{"compound": "(01-12)-oriented ScYBa3S6 surface", "space_group": "#167", "system": "terminated by half a plane of BaY over S, from the bulk band edges", "method": "DFT-HSE06", "electron affinity [eV]": 0.99}
{"compound": "(010)-oriented wurtzite-kesterite ZnAg2SiS4 surface", "system": "terminated by S over AgZnS, from the bulk band edges", "method": "DFT-r2SCAN", "electron affinity [eV]": 3.93}
{"compound": "NdZnAsO", "space_group": "P4/nmm", "system": "(102) surface, ending in ZnO over As, from the bulk band edges", "method": "DFT-r2SCAN", "remark": "4f levels left out", "electron affinity [eV]": 2.88}
{"compound": "(010)-oriented CuYCaSe3 surface", "space_group": "#63", "system": "terminated by Ca over 2 Se, from the bulk band edges", "method": "DFT-HSE06", "electron affinity [eV]": 2.19}
{"compound": "SrSn4Te5", "space_group": "Immm", "system": "(105) surface, ending in SrSn4Te5 over SrSn4Te5, from the bulk band edges", "method": "r2SCAN+rVV10", "electron affinity [eV]": 3.46}
{"compound": "(103)-oriented InAsS3 surface", "space_group": "#62", "system": "terminated by S over As, S, 2 S, InS2 and As, from the bulk band edges", "method": "DFT-HSE06", "electron affinity [eV]": 4.63}
{"compound": "(001)-oriented Lu6Ge4O17 surface", "space_group": "#13", "system": "terminated by Lu over O and O, from the bulk band edges", "method": "DFT-HSE06", "electron affinity [eV]": 1.00}
{"compound": "(21-30)-oriented NaCs2C6N9 surface", "space_group": "#176", "system": "terminated by half a plane of N over C, CN (out of CN2), N, NaN0.5 (out of NaN), N, C, CN (out of CN2), Cs, 1.5 N (out of 2 N) and C, from the bulk band edges", "method": "DFT-r2SCAN", "electron affinity [eV]": 1.64}
{"compound": "(001)-oriented GaMgF5 surface", "space_group": "#20", "system": "terminated by half a plane of F over F, from the bulk band edges", "method": "DFT-HSE06", "electron affinity [eV]": 3.67}
{"compound": "Cu2ZnSiTeSe3", "space_group": "Cm", "system": "(11-1) surface, ending in half a plane of Zn over Se, from the bulk band edges", "method": "DFT-r2SCAN", "electron affinity [eV]": 4.33}
{"compound": "(001)-oriented Cu2SrF8 surface", "space_group": "#97", "system": "terminated by half a plane of Cu over 4 F, from the bulk band edges", "method": "DFT-r2SCAN", "electron affinity [eV]": 7.72}
{"compound": "(001)-oriented hafnium titanate surface", "space_group": "#119", "system": "terminated by O over Ti, from the bulk band edges", "method": "DFT-HSE06", "electron affinity [eV]": 3.90}
{"compound": "(110)-oriented ZnBa2As2 surface", "space_group": "#72", "system": "terminated by Ba over As, from the bulk band edges", "method": "DFT-HSE06", "electron affinity [eV]": 1.36}
{"compound": "(20-1)-oriented Cu4Y4K2Se9 surface", "space_group": "#12", "system": "terminated by K over half a plane of Se, Se, Cu and YCu, from the bulk band edges", "method": "DFT-HSE06", "electron affinity [eV]": 2.04}
{"compound": "(100)-oriented defect chalcopyrite zinc aluminum selenide surface", "system": "terminated by half a plane of Se over ZnAl2, from the bulk band edges", "method": "DFT-HSE06", "electron affinity [eV]": 4.13}
{"compound": "(010)-oriented NiCuF4 surface", "space_group": "#14", "system": "terminated by 2 F over CuNi, from the bulk band edges", "method": "DFT-HSE06", "electron affinity [eV]": 4.80}
{"compound": "(102)-oriented Bi2GdO4I surface", "space_group": "#123", "system": "terminated by O over O and GdBi2I, from the bulk band edges", "method": "DFT-HSE06", "electron affinity [eV]": 3.98}
{"compound": "(001)-oriented GdPS surface", "space_group": "#62", "system": "terminated by S over S and Gd, from the bulk band edges", "method": "DFT-HSE06", "electron affinity [eV]": 4.86}
{"compound": "Pb2MoO5", "space_group": "C2/m", "system": "(001) surface, ending in O over Mo, from the bulk band edges", "method": "DFT-HSE06", "electron affinity [eV]": 3.98}
{"compound": "(021)-oriented AsTeS3 surface", "space_group": "#14", "system": "terminated by S over S and As2S, from the bulk band edges", "method": "r2SCAN+rVV10", "electron affinity [eV]": 5.02}
{"compound": "(001)-oriented RuSi2 surface", "space_group": "#64", "system": "terminated by half a plane of Si over Ru, from the bulk band edges", "method": "DFT-r2SCAN", "electron affinity [eV]": 3.57}
{"compound": "(110)-oriented HgMg3Se4 surface", "space_group": "#215", "system": "terminated by MgHgSe2 over Mg2Se2, from the bulk band edges", "method": "DFT-HSE06", "electron affinity [eV]": 4.44}
{"compound": "(010)-oriented C10H13O11Pr surface", "space_group": "#2", "system": "terminated by 2 H (out of H3O) over HO (out of H3O) and CH3, from the bulk band edges", "method": "r2SCAN+rVV10", "remark": "4f levels left out", "electron affinity [eV]": 2.63}
{"compound": "Ca2V2O7(O2)", "space_group": "C2/c", "system": "(110) surface, ending in 2 O over CaO2, from the bulk band edges", "method": "DFT-HSE06", "electron affinity [eV]": 3.64}
{"compound": "(010)-oriented perovskite sodium magnesium fluoride surface", "space_group": "#62", "system": "terminated by NaF over F, from the bulk band edges", "method": "DFT-HSE06", "electron affinity [eV]": -0.21}
{"compound": "(01-11)-oriented Al2ScF9 surface", "space_group": "#164", "system": "terminated by half a plane of F over F and ScAl2F6, from the bulk band edges", "method": "DFT-r2SCAN", "electron affinity [eV]": 3.93}
{"compound": "(102)-oriented Hg2CuBS4 surface", "space_group": "#82", "system": "terminated by S over CuHg2BS, from the bulk band edges", "method": "DFT-r2SCAN", "electron affinity [eV]": 4.99}
{"compound": "(110)-oriented V3ZnO8 surface", "space_group": "#45", "system": "terminated by O over O and 2 O, from the bulk band edges", "method": "DFT-HSE06", "electron affinity [eV]": 4.42}
{"compound": "(01-12)-oriented BaPb2C2O6F2 surface", "space_group": "#166", "system": "terminated by F over PbO and C, from the bulk band edges", "method": "DFT-HSE06", "electron affinity [eV]": 1.60}
{"compound": "(110)-oriented TiFe2Si surface", "space_group": "#225", "system": "terminated by TiFe2Si over TiFe2Si, from the bulk band edges", "method": "DFT-r2SCAN", "electron affinity [eV]": 3.65}
{"compound": "(100)-oriented Bi4Al2Sr3 surface", "space_group": "#15", "system": "terminated by half a plane of Sr over Bi, from the bulk band edges", "method": "DFT-HSE06", "electron affinity [eV]": 1.55}
{"compound": "Bi2O(SO4)2", "space_group": "P-1", "system": "(010) surface, ending in O over half a plane of O, half a plane of O and Bi, from the bulk band edges", "method": "DFT-r2SCAN", "electron affinity [eV]": 4.08}